Computed values

* Sn16O31 (Fmm2), spin-restricted: r2SCAN formation energy from the elements -1.8 eV atom⁻¹
* W7Zr24NiN48 (Cm): HSE06 calculated band gap 1.0 eV